Computed values

Calculations on a (111)-oriented PrRh3B surface (Pm-3m, no. 221) (a half layer of B termination above PrRh3) with r2SCAN meta-GGA yield an E_vac − EF of 4.14 eV.
Calculations on a (11-21)-oriented ZrNiAl-type YbPdSn surface (2 Pd termination above 2 Yb) with r2SCAN meta-GGA yield an E_vac − EF of 3.57 eV.
Calculations on a (110)-oriented NbBe12 surface (I4/mmm, no. 139) (a half layer of Be termination above 2 Be and 2 Be) with r2SCAN meta-GGA yield an E_vac − EF of 4.88 eV.
Calculations on a (100)-oriented La5ZnTe4 surface (I4/m, no. 87) (LaTe termination above LaZn) with r²SCAN+rVV10 yield an E_vac − EF of 3.05 eV.
Calculations on a (10-12)-oriented La2Ni2GeSi surface (P-6m2, no. 187) (NiSi termination above 2 La) with r2SCAN meta-GGA yield an E_vac − EF of 3.51 eV.
Calculations on a (10-11)-oriented Mg2Ga surface (P-62c, no. 190) (a half layer of Mg termination above Mg and Ga) with r2SCAN meta-GGA yield an E_vac − EF of 3.74 eV.
With r2SCAN meta-GGA, we obtain for a (001)-oriented Mn2Al9 surface (P2_1/c, no. 14) (Mn termination above Al) an E_vac − EF of 4.02 eV.
With r2SCAN meta-GGA, we obtain for a (10-10)-oriented TmPtP surface (P-6m2, no. 187) (Tm termination above Pt) an E_vac − EF of 3.25 eV.
Calculations on the (10-10) surface of SrHgPb (P63mc) (ending in half a plane of Sr over HgPb) with r2SCAN meta-GGA yield an E_vac − EF of 2.37 eV.
Calculations on the (112) surface of CeRh2P2 (P4/nmm) (ending in Rh over P) with r2SCAN meta-GGA yield an E_vac − EF of 3.90 eV.
Calculations on a (110)-oriented Heusler Ru2MnGa surface (Ru2MnGa termination above Ru2MnGa) with r2SCAN meta-GGA yield an E_vac − EF of 4.57 eV.
Calculations on the (100) surface of UTeS (Pnma) (ending in U over S) with r2SCAN meta-GGA yield an E_vac − EF of 3.91 eV.